Simulation summary

At the PBEsol ΔSCF on r2SCAN+rVV10 geometries level, an In atom (in C2H6In; bonded to 2 C, and to O of the surface) of reacted InMe3 (split into C2H7InO (with OH from the slab, with no bond to the surface) and CH3 (on Si)) on Si(111) with OH chemisorbed on all top-layer Si atoms, one per atom (0.87 nm⁻² coverage) (remark: not checked against measurements; an idealized termination; other products may be lower; less sure, as electrons probably drifted into a level that the hole pulls down) shows an In 3d5/2 chemical shift with respect to In bonded to 3 C in trimethylindium (TMI) vapor of -0.40 eV.
According to PBEsol ΔSCF on r2SCAN+rVV10 geometries, a surface In atom (bonded to 3 P, and to N of the adsorbate; 0.4 Å below the adsorbate-free surface's top heavy atom; one of 2 alike) beside intact adsorbed Hf(NMe2)4 on bare InP (110) substrate (0.68 nm⁻² coverage) (remark: its lab check passed, but had no case like this) has an In 3d5/2 CLS relative to the substrate component of -0.08 eV.